B4AsP3 (P-43m) was studied in HSE06 hybrid DFT, where its formation energy from the elements equals -0.39 eV per atom.

Within TM, Pd substituting for Au in AuAg2 (Fddd) (1 in 8) (remark: doubtful: it includes the strain energy of another functional's geometry) is found to have a ΔE_sub of -0.08 eV.